formula & space group & case & theory & remark & result \\
\hline
Pb2SnI6 & P3m1 & - & rev-vdW-DF2 & - & hole effective mass (harmonic mean over directions) 1.027 m_0 \\
Mg2Cd3Zn3O8 & P3m1 & -2.4% uniaxial strain along [0001] & LDA & - & hole effective mass (harmonic mean over directions) 0.713 m_0; E$_{strain}$ 2.237 meV/atom; uniaxial stress (tension positive) -2.131 GPa \\
AgScF$_{4}$ & R$\bar{3}$m & - & r²SCAN & doubtful & hole effective mass (harmonic mean over directions) 5.180 m_0 \\
La$_{2}$ScInO$_{6}$ & P4/mmm & - & GGA-PBE & doubtful & hole effective mass (harmonic mean over directions) 1.228 m_0 \\